DFT results

crystal; functional; remark; energy of formation from H2(g) [eV]
H adatom on Ru(10-11); rev-vdW-DF2; this method missed its lab check; -0.67